Computed values

* RhSbP (P2₁/c, #14), Ge_P center: r2SCAN with HSE06 band edges (−/0) defect level above the top of the valence band 0.01 eV, (−/0) defect level below the bottom of the conduction band 0.73 eV
* Gd₅Au₂Sb (I4/mcm, #140), (001) surface, outermost layer half a plane of Sb, subsurface 2 Gd: r2SCAN local magnetic moment of the topmost Gd atoms 7.29 μB
* La₃YO₆ (Ia3̄, #206), (110) surface, outermost layer LaO₃, subsurface 2 La, from the bulk band edges: HSE06 VBM depth below vacuum 4.70 eV
* HfZrO4, Ag migration by the interstitial mechanism, ordered ferroelectric, charge +2, unpaired electrons: 1: r2SCAN (remark: this method missed its lab check) ΔEm ([1 0 0] direction) 1.55 eV
* BaNi(SO₄)₂ (C2/m, #12), (111̄) surface, outermost layer half a plane of BaO₂, subsurface SO, from the bulk band edges: HSE06 EA 1.48 eV
* Ti₄ZnGa₃ (Fmmm, #69), (102) surface, outermost layer Ti₄ZnGa₃, subsurface Ti₄ZnGa₃: r2SCAN average surface stress (fxx + fyy)/2 (positive in tension) 2.7 N/m
* LaPd₂Ga₂ (P4/nmm, #129), (100) surface, outermost layer LaPd₂Ga₂, subsurface LaPd₂Ga₂: r2SCAN average surface stress (fxx + fyy)/2 (positive in tension) 0.7 N/m
* Cu₃WO₆ (Pa3̄, #205), V_Cu⁰ center, Cu-rich growth conditions: r2SCAN energy of formation with atoms fixed at their unrelaxed positions 3.77 eV, ΔM_tot 1 μB
* HgGa4P4Se (R3m), P vacancy, site 3a at 0 0 0.05, in the growth that favours it most: r2SCAN with HSE06 band edges (remark: further charges may be stable) ΔHf (EF = E_VBM + Eg/2) 2.41 eV
* IrSb₂ (P2₁/c, #14), Hᵢ center, at the defect's most favorable μ limit: r2SCAN with HSE06 band edges (remark: further charges may be stable) formation energy (charge +1, Fermi level at VBM) 1.03 eV, formation energy (charge 0, Fermi level at VBM) 1.75 eV, formation energy (charge -1, Fermi level at VBM) 2.30 eV
* LiSrSb (Pnma, #62), (100) surface, outermost layer half a plane of Sr, subsurface Li, Sb, Sb, Li, 2 Sr and Li, from the bulk band edges: HSE06 (remark: The ionisation energy lies outside the usual range, so it may be wrong) EA 0.60 eV
* hexagonal perovskite Ba₃Cr₂WO₉, (101̄2) surface, outermost layer half a plane of Ba, subsurface BaO₂: r2SCAN+U outward relaxation of surface Ba atoms relative to the slab center -0.06 Å
* KZn(BH4)Cl2 (P21/m), (100) surface, ending in half a plane of K over H and Cl, from the bulk band edges: HSE06 VBM depth below vacuum 6.43 eV
* zinc(II) bromide (I4₁/acd, #142), O_Br center, crystallographic site 16d, x/a = 0, y/b = 0.25, z/c = 0.0: HSE06 (remark: further charges may be stable) (−/0) defect level above the top of the valence band 2.00 eV, (−/0) defect level below the bottom of the conduction band 2.51 eV
* CaV₂O₅ (Pmmn, #59): r2SCAN+U distance between the nearest vanadium and oxygen atoms 1.65 Å, distance between the nearest calcium and oxygen atoms 2.32 Å
* HfO2 (Pca21), Sc on Hf's site next to Ti on Hf's site: r2SCAN (−/0) defect level above the top of the valence band 0.07 eV, (2−/−) defect level above the top of the valence band 3.51 eV, (3−/2−) defect level above the top of the valence band 4.57 eV
* 1T-hafnium(IV) sulfide, Liᵢ center, at the defect's most favorable μ limit: r2SCAN+rVV10 with HSE06 band edges formation energy (charge +1, Fermi level at VBM) -1.75 eV, formation energy (charge 0, Fermi level at VBM) 0.08 eV
* enargite-type Cu₃SbS₄, (010) surface, outermost layer Cu₂S₂, subsurface S: r2SCAN surface formation energy 0.26 J/m^2
* InAl2Sb3 (Cc), Al on In's site, in the growth that favours it most: r2SCAN+rVV10 with HSE06 band edges ΔHf (EF = E_VBM + Eg/2) 0.06 eV
* Sr₃P₆O₆N₈ (P3̄, #147), C_N center, crystallographic site 2d, x/a = 1/3, y/b = 2/3, z/c = 0.58: r2SCAN with HSE06 band edges (remark: further charges may be stable) (−/0) defect level above the top of the valence band 1.37 eV, (−/0) defect level below the bottom of the conduction band 4.64 eV
* Rb2Pd3Se4 (Fddd), As on Se's site: r2SCAN+rVV10 with HSE06 band edges no. of unpaired electrons for defect charge +1 0.00, no. of unpaired electrons for defect charge 0 1, no. of unpaired electrons for defect charge -1 0.00
* cubic gallium monoarsenide, As_Ga center: DD-RSH-CAM 300 K emission peak width (FWHM) for capture of a VBM hole by the 0 charge state 0.24 eV
* cubic Dy2O3, B on Dy's site, site 8a at 0 0 0: DD-RSH-CAM zero-phonon line (ZPL) for electron capture at q = +1 4.56 eV, reorganization energy for electron capture by the q = +1 defect 1.48 eV, mean energy of the phonons coupled to electron capture by a center of charge +1 44 meV, lower bound on the Huang–Rhys factor S for electron capture in charge state +1 33.7, classical electron capture barrier ΔEb (initial charge +1) 1.61 eV, free-to-bound emission peak (radiative electron capture, initial q = +1) 3.08 eV
* Ga2SiS (I-42d), Si vacancy: r2SCAN with HSE06 band edges (remark: further charges may be stable) (0/2+) defect level above the top of the valence band 0.33 eV, (0/2+) defect level below the bottom of the conduction band 1.78 eV, (2−/0) defect level above the top of the valence band 1.00 eV, (2−/0) defect level below the bottom of the conduction band 1.11 eV